At the r2SCAN level, ZrTa4C5 (space group C2/m) shows a lattice parameter along the a axis of 10.57 Å, a lattice constant b of 3.184 Å and a c-axis lattice parameter of 7.809 Å.

At the r2SCAN+rVV10 level, a two-dimensional (2D) nanosheet of ordered GeSe0.5Te0.5 (space group Pmc21) (2 monolayers) shows a mean nearest-neighbour (NN) spacing of 2.614 Å and a geometric thickness (center to center of the outermost atoms) of 8.836 Å.

At the PBE+D3(BJ) level, VSn2PtS8 (space group P2) (remark: doubtful: the cell's symmetry or starting geometry may have kept it from a lower structure) shows a mean nearest-neighbour (NN) spacing of 2.410 Å and an average interlayer spacing of 5.393 Å.

At the vdW-DF-cx level, a neutral Sb vacancy (site 2 of 3) in GeBiSb3Te7 (space group P3m1) (36-atom cell, from the pure elements) (remark: doubtful: it includes the strain energy of another functional's geometry) shows an energy of formation of 1.7 eV.

At the vdW-DF-cx level, N substituting for O (site 3 of 3) in Ta2O5 (space group Cmmm) (5% N) shows a calculated widest band gap in the vicinity of the Fermi level of 1.151 eV and a calculated highest occupied to lowest unoccupied eigenvalue gap of 0.792 eV. In experiments on Ta2O5 (phase not stated), the band gap is 4.0 eV (n-type).

According to PBE, Cd substituting for Al in Al2AsP (space group P-4m2) (1 in 16) has an energy of substitution of 1.8 eV.

According to rev-vdW-DF2, Ta substituting for Mo (site 2 of 2) in WMoTe2SSe (space group P1) (1 in 4) has a calculated widest band gap in the vicinity of the Fermi level of 0.553 eV and a calculated highest occupied to lowest unoccupied eigenvalue gap of 0.000 eV.

At the SevenNet-l3i5 (machine-learned potential) level, a substitutional magnesium impurity at the indium site in indium(III) nitride (on 1 of 18 sublattice sites) shows an energy of substitution of -0.8 eV.

At the PBE level, Sc2InGaO6 (space group R3) (remark: doubtful: it includes the strain energy of another functional's geometry) shows a ΔE_mix vs. R32 ScInO3 and R32 ScGaO3 of -0.448 meV atom⁻¹.

According to PBEsol, the (001) surface of Pb2P2S7 (space group C2) (d_slab = 14.6 Å) has a γ_surf of 0.1 J m-2.

According to PET-MAD-S 1.6+D3(BJ) (machine-learned potential), CaMgRb2F6 (space group Fm-3m) has an average volume per atom of 15 Å^3/atom.

At the r2SCAN level, the (0001) surface of Ta2MoCo9 (space group R-3m) (d_slab = 18.4 Å) shows a density of electronic states g(E) within roughly 0.2 eV on either side of the Fermi level of 0.946 states/eV per atom.

At the LDA level, a neutral H interstitial in InGa3N4 (space group P3m1) (32-atom cell, from the pure elements) (remark: doubtful: it includes the strain energy of another functional's geometry) shows an energy of formation of 1.2 eV.

According to PET-OMat-S (machine-learned potential), a sheet of GeC has an average in-plane Young's modulus Y_2D of 143.3 N/m.

According to PBE+D3, MgGePAs (space group R3m) has a density of electronic states g(E) within roughly 0.2 eV on either side of the Fermi level of 0.333 states/eV per atom and an average electron speed at the Fermi level of 3.314 10⁵ m/s.

At the revPBE level, the (001) surface of diiron arsenide (space group P4/nmm) (d_slab = 11.6 Å) shows a density of electronic states g(E) within roughly 0.2 eV on either side of the Fermi level of 0.882 states/eV per atom, a spin polarisation near the Fermi level of -37.73 % and a largest on-site spin moment of 2.476 μ_B.

At the WC level, the (110) surface of thorium (space group Fm-3m) (d_slab = 8.8 Å) (remark: doubtful: it includes the strain energy of another functional's geometry) shows a γ_surf of 1.4 J m-2.

At the HSE06 level, neutral hydrogen at an interstitial site in tungsten(VI) oxide (space group Cmcm) (32-atom simulation cell) shows a calculated widest band gap in the vicinity of the Fermi level of 2.284 eV, a calculated highest occupied to lowest unoccupied eigenvalue gap of 2.284 eV, a total spin moment m_s of the cell of 1 μ_B and a largest on-site spin moment of 0.818 μ_B. As measured, undoped WO3 (P21/c) has a band gap of 2.7 eV.

At the PBEsol level, the (010) surface of anti-PbCl2-type rubidium sulphide (d_slab = 5.0 Å) shows a mean nearest-neighbour (NN) spacing of 3.122 Å, a slab thickness between the outermost nuclei of 2.900 Å and a min. internuclear distance of 3.121 Å.

According to PBEsol, a (0001) film of Bi (about 8 Å thick) has a density of electronic states g(E) within roughly 0.2 eV on either side of the Fermi level of 0.127 states/eV per atom.

At the r2SCAN level, a neutral N vacancy in ZrNI (space group R-3m) (24-atom cell) (remark: doubtful) shows a total spin moment m_s of the cell of 0.123 μ_B and a largest on-site spin moment of 0.014 μ_B.

According to rev-vdW-DF2, GeBi2Te4 (space group R3m) has a lattice parameter along the a axis of 4.353 Å, a c-axis lattice parameter of 41.69 Å, a D_calc of 7.289 g/cm3, a mean nearest-neighbour (NN) spacing of 3.041 Å and an average interlayer spacing of 13.90 Å. In experiments on GeBi2Te4 (hexagonal, R-3m), the density is 7.54 g/cm³ (experimental density).

At the PET-MAD-S 1.6 (machine-learned potential) level, Pb2Si4C5Ge (space group Pm) shows an average volume per atom of 14 Å^3/atom.

According to PBEsol, Si3Ge2Sn (space group Cm) has an average volume per atom of 23 Å^3/atom.